Simulation summary

Task: estimate the WC result for In2Ba2O5 (space group Ima2, No. 46) (remark: doubtful).
Answer: hole mass (harmonic mean over directions) 0.742 m_e

Q: What does DFT (PBE) give for Pd2AuAg (space group C2/m)?
A: The density of states at the Fermi level is 0.571 states/eV per atom, the mean Fermi velocity is 5.290 10⁵ m/s, the shear modulus (Hill average) is 45.84 GPa, the Young's modulus (Hill average) is 124.1 GPa, the Poisson's ratio (Hill average) is 0.353 and the longitudinal speed of sound in a polycrystal is 3.938 km/s.

Q: What does GFN1-xTB (tight binding) give for Cu2AgCl3 (space group I-4m2, No. 119)?
A: The shear modulus (Hill average) is 9.27 GPa, the Young's modulus (Hill average) is 26.31 GPa, the elastic constant C11 is 67.12 GPa, the elastic constant C12 is 40.75 GPa and the elastic constant C13 is 51.25 GPa.

Task: estimate the DFT (PBE) result for NiCoRuSi6 (space group P3m1, No. 156) (+2% [11-20] uniaxial strain).
Answer: density of states within about 0.2 eV of the Fermi level 0.374 states/eV per atom, energy relative to the unstrained cell 2.380 meV/atom and uniaxial stress, positive in tension 2.947 GPa